DFT results

| Crystal | Space group | System | Functional | Remark | Result |
|---|---|---|---|---|---|
| BaCa3O4 | C2/m | -1.5% biaxial strain in the (010) plane | PBE+D3(BJ) | - | strain energy 4.201 meV per atom; avg. in-plane stress (+ = tension) -2.876 GPa |
| calcite-type cadmium carbonate | - | -2.4% biaxial strain in the (10-10) plane | PET-OMat-S (machine-learned potential) | - | strain energy 5.440 meV per atom; avg. in-plane stress (+ = tension) -3.026 GPa |
| PbSnGe2 | P-4m2, #115 | -1.5% biaxial strain in the (110) plane, other dimensions held | optB86b-vdW | - | strain energy 4.234 meV per atom; avg. in-plane stress (+ = tension) -1.514 GPa |
| Rh2CaO4 | Fd-3m, #227 | +3% uniaxial strain along [111] | SevenNet-l3i5 (machine-learned potential) | - | strain energy 4.454 meV per atom; tension-positive uniaxial stress 3.727 GPa |
| TiZr2HfN4 | Pmm2, #25 | +3% biaxial strain in the (001) plane, other dimensions held | MACE-MPA-0 (machine-learned potential) | - | strain energy 36.28 meV per atom; avg. in-plane stress (+ = tension) 15.71 GPa |
| orthorhombic perovskite SZO | Pnma, #62 | -3% uniaxial strain along [010] | PET-OMat-S+D3(BJ) (machine-learned potential) | - | strain energy 9.455 meV per atom; tension-positive uniaxial stress -7.463 GPa |
| GaInN2 | P-4m2, #115 | -1% uniaxial strain along [100] | GFN1-xTB (tight binding) | - | strain energy 0.506 meV per atom; tension-positive uniaxial stress -1.100 GPa |
| pre-perovskite PTO | - | +2% biaxial strain in the (110) plane, other dimensions held | SevenNet-0 (machine-learned potential) | - | strain energy 5.464 meV per atom; avg. in-plane stress (+ = tension) 2.655 GPa |
| AlGaSb2 | R3m, #160 | -3% uniaxial strain along [11-20] | PBEsol | - | strain energy 6.931 meV per atom; tension-positive uniaxial stress -2.562 GPa |
| Ga5PAs4 | I-4, #82 | +1.5% biaxial strain in the (001) plane | WC | - | strain energy 3.531 meV per atom; avg. in-plane stress (+ = tension) 1.666 GPa |
| K2ClBr | R-3m, #166 | +3% uniaxial strain along [11-20] | PBE | - | strain energy 1.286 meV per atom; tension-positive uniaxial stress 0.527 GPa |
| Sb2SSeTe | - | nanosheet, +4.5% biaxial strain in its plane | LDA | - | strain energy 29.70 meV per atom; mean normal membrane stress (tension positive) 3.569 N/m |
| Cd7Sn | P4/mmm | +1.5% shear strain between [001] and [100] | r2SCAN | doubtful | strain energy -0.316 meV per atom |
| rock-salt cesium chloride | - | +0.5% uniaxial strain along [111] | CHGNet 0.3.0 (machine-learned potential) | - | strain energy 0.038 meV per atom; tension-positive uniaxial stress 0.055 GPa |
| SrGa2Se4 | Cccm | -1.2% biaxial strain in the (010) plane | MACE-MPA-0 (machine-learned potential) | - | strain energy 2.008 meV per atom; avg. in-plane stress (+ = tension) -0.995 GPa |
| In2GeSiO7 | Cm, #8 | +2% biaxial strain in the (001) plane | PBEsol | - | strain energy 4.392 meV per atom; avg. in-plane stress (+ = tension) 3.150 GPa |
| Cd5S2SeTe2 | R3m, #160 | -2.25% uniaxial strain along [0001] | Stillinger-Weber (force field) | - | strain energy 3.709 meV per atom; tension-positive uniaxial stress -1.823 GPa |
| VTiO4 | - | nanosheet, -0.8% biaxial strain in its plane | SevenNet-0 (machine-learned potential) | - | strain energy 1.539 meV per atom; mean normal membrane stress (tension positive) -1.211 N/m |
| LiNaS2 | P63/mmc, #194 | +3% biaxial strain in the (0001) plane | PET-OMAD-S (machine-learned potential) | - | strain energy 7.202 meV per atom; avg. in-plane stress (+ = tension) 1.931 GPa |
| α-quartz BeF2 | P3121 | -0.75% biaxial strain in the (0001) plane | MACE-MPA-0+D3(BJ) (machine-learned potential) | - | strain energy 0.250 meV per atom; avg. in-plane stress (+ = tension) -0.464 GPa |
| rock-salt lead(II) telluride | Fm-3m, #225 | +1.2% uniaxial strain along [001] | PBEsol | - | strain energy 1.698 meV per atom; tension-positive uniaxial stress 1.409 GPa |
| cubic cadmium telluride | - | +1% biaxial strain in the (110) plane, other dimensions held | Stillinger-Weber (force field) | - | strain energy 1.418 meV per atom; avg. in-plane stress (+ = tension) 0.649 GPa |
| tin(II) sulfide (SnS) | Pnma, #62 | -1.6% biaxial strain in the (010) plane | PBEsol | - | strain energy 2.599 meV per atom; avg. in-plane stress (+ = tension) -1.098 GPa |
| SnZrSe4 | - | nanosheet, +6% biaxial strain in its plane | PET-OMat-S+D3(BJ) (machine-learned potential) | - | strain energy 57.17 meV per atom; mean normal membrane stress (tension positive) 3.155 N/m |